Simulation summary

bare (010) face of beta-Ga₂O₃, surface Ga atom (bonded to 5 O; 1.7 Å below the adsorbate-free surface's top heavy atom) beside reacted SiCl4 (split into Cl2Si (on O) and 2 × Cl (on Ga)), surface coverage 0.73 nm⁻²
functional: r2SCAN+rVV10
remark: the surface is metastable, as it has a lower form; other products may be lower
shortest bond length Ga-O: 1.84 Å
longest bond length Ga-O: 2.09 Å